{"formula": "reduced-density amorphous InGaZnO4 (ρ = 4.75 g cm⁻³)", "case": "O atom (bonded to 2 Ga and 1 Zn; 2.73 Å from the defect) at an O vacancy (charge +2; the missing O was bonded to 1 In, 1 Ga and 1 Zn; nearest metals Zn at 1.7 Å, In at 2.3 Å, Ga at 2.3 Å, Ga at 3.3 Å and Zn at 3.5 Å)", "xc": "r2SCAN", "remark": "not checked against measurements; a learned potential made the glass; without the cell's charged background, about 0.2 eV higher per unit of positive charge; with the core hole its sign may differ", "initial-state oxygen 1s core-electron binding energy minus its mean value in the film without defects [eV]": 0.40, "change in the atom's initial-state O 1s binding energy on introducing the defect [eV]": 0.20}